## sapphire (Al2O3), chlorine at the oxygen position paired with an aluminum monovacancy (Cl_O–V_Al), charge -1, spin 1/2, about C1 symmetry, nucleus: Al with 6 O at 1.76 to 2.08 Å, 1.95 Å from the atom with the most spin
r²SCAN on HSE06 geometries results
²⁷Al quadrupolar coupling constant: -5.08 MHz
Voronoi spin population of the atom: -0.006 electrons

## w-AlN, nitrogen monovacancy (V_N), charge -2, spin 1/2, about Cs symmetry, nucleus: Al with 4 N at 1.87 to 1.91 Å, 3.35 Å from the atom with the most spin, mean of 2 alike
DFT-HSE06 results
²⁷Al quadrupolar coupling constant: -3.54 MHz
quadrupole asymmetry parameter: 0.50
Voronoi spin population of the atom: 0.005 electrons
s-projected spin magnetization within the atom's PAW sphere: 0.001 electrons
N_p↑ − N_p↓ in the atom's PAW sphere: 0.002 electrons